Compound & Space group & Case & Functional & Result \\
\hline
Nb$_7$Au & P4/mmm, no. 123 & at 8 GPa & optB88-vdW & electronic density of states near the Fermi level (within about 0.2 eV) 0.888 states/eV per atom \\
MgAg$_2$SnSe$_4$ & I-42m, no. 121 & +1% biaxial strain in the (100) plane, other dimensions held & HSE & lowest zone-centre optic mode frequency (negative when imaginary) 38.80 cm-1 \\